Calculations on a H_i[0] center in Ba6RhSb2 [P31m] (27-site supercell, all Δμ = 0 relative to the elemental phases) with r2SCAN meta-GGA (remark: doubtful: it includes the strain energy of another functional's geometry) yield a defect formation energy of -0.76 eV.